compound; space group; case; method; remark; carbon-13 contact hyperfine coupling [MHz]; b(¹³C) (where A∥ = a + 2b) [MHz]
4H-SiC; P63mc; B on Si's site next to a vacancy of C, 4H polytype, charge 0, spin 1/2, on the hexagonal site of C and the quasi-cubic site of Si, about Cs symmetry, nucleus: C with 4 Si at 1.88 Å, 1.88 Å from the atom with the most spin, mean of 2 alike; r2SCAN on HSE06 geometries; in a test radical the isotropic part was over 25% off the all-electron value; 15.5; 3.42